DFT results

4H-carborundum, Fe$_{Si}$ center, 4H polytype, charge 0, spin 2, on the hexagonal site of Si, about Cs symmetry, nucleus: Fe with 4 C at 1.98 Å, part of the defect and with the most spin by HSE06 hybrid DFT => spin density integrated over the atom's Voronoi cell 3.647 electrons, site-projected net spin of s character (PAW sphere) 0.024 electrons, PAW-sphere p spin population of the atom 0.091 electrons, d-projected spin magnetization within the atom's PAW sphere 3.407 electrons
diamond cubic Si (Fd-3m), interstitial Mn, charge 0, spin 3/2, about C3v symmetry, nucleus: Si with 4 Si at 2.34 to 2.42 Å and 1 Mn at 2.43 Å, 2.43 Å from the atom with the most spin, mean of 3 alike by HSE06 hybrid DFT => spin density integrated over the atom's Voronoi cell 0.023 electrons, site-projected net spin of s character (PAW sphere) -0.008 electrons, PAW-sphere p spin population of the atom 0.014 electrons, d-projected spin magnetization within the atom's PAW sphere -0.002 electrons